DFT results

According to WC, L10 AuCu [P4/mmm] (remark: doubtful) has a mean Fermi speed of 9.390 10⁵ m/s.
At the PET-MAD-S 1.6 (machine-learned potential) level, AgNaSn2Cl6 [R3] shows a lowest optical phonon frequency at Γ (imaginary shown as negative) of 38.14 cm-1.